Simulation summary

Q: What does DFT (r2SCAN) give for pyrochlore gadolinium hafnate?
A: The net spin moment is 0.0 μB per atom.

Task: estimate the DFT (r2SCAN) result for Zr5MoN6 (C2/m).
Answer: shear modulus 143 GPa and Young's modulus E 366 GPa